DFT results

DFT-HSE06 run on ordered Mg0.4Cd0.4Zn0.2Te (Imm2, no. 44) finished: absorption edge at α = 10 μm⁻¹ = 3.183 eV, optical reflectivity at a wavelength of 589 nm = 21.57 %, 589 nm refractive index = 2.735, optical constant k at λ = 589 nm = 0.001, 193 nm refractive index = 2.084, optical constant k at λ = 193 nm = 2.052
PET-OMat-S (machine-learned potential) run on Zr3CoSi3 (C2/m) (remark: without LO-TO splitting) finished: highest Γ-point phonon frequency = 412 1/cm
PET-OMAD-S+D3(BJ) (machine-learned potential) run on BNH5Br (Cmc21) finished: cell volume per atom = 10.0 Å³/atom
DFT (LDA) run on Au5PbGe (P4/mmm, no. 123) finished: density of states within about 0.2 eV of the Fermi energy = 0.327 states/eV per atom, GH = 14.48 GPa, modulus of elasticity (Hill average) = 41.89 GPa, second-order elastic constant C11 = 147.2 GPa, second-order elastic constant C12 = 117.5 GPa, second-order elastic constant C13 = 119.8 GPa
DFT-r2SCAN run on MoRuCoAl9 (R3, no. 146) finished: net magnetic moment μ = 0.12 μB/atom
rev-vdW-DF2 run on PtS2Cl6 (P-1), at 1 GPa (remark: doubtful) finished: hole effective mass (harmonic mean over directions) = 1.220 m0
DFT (LDA) run on K3TaSe4 (I-42m, no. 121) finished: theoretical lowest direct band-gap energy E_dir = 2.398 eV
GW (G0W0 from PBE) run on Cs2SiF6 (Fm-3m) finished: theoretical lowest direct band-gap energy E_dir = 11.03 eV
DFT-PBEsol run on In2Ga3AlAs6 (C222, no. 21) finished: cell volume per atom = 24.5 Å³/atom
PET-MAD-S 1.6+D3(BJ) (machine-learned potential) run on ordered In0.875Ga0.125Sb (P-4m2, no. 115) finished: cell volume per atom = 33.7 Å³/atom
N12 run on TaNb2Mo3 (I4/mmm), I4/mmm order with 67% unlike pairs (remark: doubtful: it includes the strain energy of another functional's geometry) finished: formation enthalpy = -0.14 eV/atom
BEEF-vdW run on Ti2FeIr2CuGa2 (P-4m2, no. 115) finished: formation enthalpy = -0.52 eV/atom